## Mn2MgB2 in Cmmm
SevenNet-l3i5 (machine-learned potential) results
formation energy from the elements: -0.29 eV atom⁻¹

## Hf1 N2 W1 in P-6m2, P-6m2 order with 62% unlike pairs
RPBE results
remark: doubtful: it includes the strain energy of another functional's geometry
formation energy from the elements: -0.97 eV atom⁻¹

## Ca1 O6 Sn2 Sr1 in P4/mmm
SevenNet-0 (machine-learned potential) results
formation energy from the elements: -2.17 eV atom⁻¹

## Ge2 O6 Ti1 Zr1 in Pmm2
SevenNet-l3i5 (machine-learned potential) results
formation energy from the elements: -2.21 eV atom⁻¹

## tetradymite-type Bi2Se2Te
rev-vdW-DF2 results
formation energy from the elements: -0.30 eV atom⁻¹
experiment: formation enthalpy -128 kJ/mol

## Li3MnZn2Ge2 in P-3m1
GGA-PBE results
formation energy from the elements: -0.19 eV atom⁻¹

## I2 N2 Sr2 Ti1 in I4/mmm
GGA-PBEsol results
formation energy from the elements: -1.48 eV atom⁻¹

## Au2 Ba1 Ca1 Si2 in Pmm2
PET-OMAD-S (machine-learned potential) results
formation energy from the elements: -0.62 eV atom⁻¹

## Ag1 Cu1 I2 in P-4m2
MS2 results
formation energy from the elements: -0.17 eV atom⁻¹

## TiMo2ReTe8 in Pmm2
DFT-LDA results
remark: doubtful: it includes the strain energy of another functional's geometry
formation energy from the elements: -0.29 eV atom⁻¹

## Cu1 Ga1 S2 in P6_3/mmc
GGA-PBEsol results
formation energy from the elements: -0.39 eV atom⁻¹

## Cd1 Se2 Zn1 in P-4m2
PET-OMAD-S+D3(BJ) (machine-learned potential) results
formation energy from the elements: -0.53 eV atom⁻¹

## Nb1 O2 S1 Sr1 in P4/mmm
MACE-MPA-0 (machine-learned potential) results
formation energy from the elements: -2.33 eV atom⁻¹

## Co6 Ir1 in P-3m1
GGA-PBE results
remark: doubtful: it includes the strain energy of another functional's geometry
formation energy from the elements: 0.07 eV atom⁻¹

## Li4 Nb1 O4 in I4/m
GGA-PBEsol results
formation energy from the elements: -2.18 eV atom⁻¹

## Al1 As3 Ga1 In1 in Cm
GGA-PBEsol results
formation energy from the elements: -0.31 eV atom⁻¹

## C5 Nb4 Ta1 in Amm2
r²SCAN results
formation energy from the elements: -0.27 eV atom⁻¹

## Se1 Te1 W1, sheet
PET-OMat-S (machine-learned potential) results
formation energy from the elements: -0.24 eV atom⁻¹

## Ir1 Ni1 Si2 in P4mm
RPBE results
formation energy from the elements: -0.45 eV atom⁻¹

## Hf1 Nb1 O6 Pb2 in I4mm
GGA-PBEsol results
formation energy from the elements: -2.28 eV atom⁻¹

## Al1 Ba1 La1 O6 Ti1 in F-43m
MACE-MPA-0 (machine-learned potential) results
formation energy from the elements: -3.28 eV atom⁻¹

## InGa2BN4 in P3m1
GGA-PBEsol results
formation energy from the elements: -0.23 eV atom⁻¹

## Pd1 Te2 in Pa-3
PET-MAD-S 1.6 (machine-learned potential) results
remark: doubtful: it includes the strain energy of another functional's geometry
formation energy from the elements: -0.28 eV atom⁻¹
experiment: Pd1 Te2 (P-3m1): formation enthalpy -75.75 kJ/mol, or -0.2617 eV/atom (298.15 K, solution calorimetry)

## Ge3 Se4 Sn1 in Cm
rev-vdW-DF2 results
formation energy from the elements: -0.30 eV atom⁻¹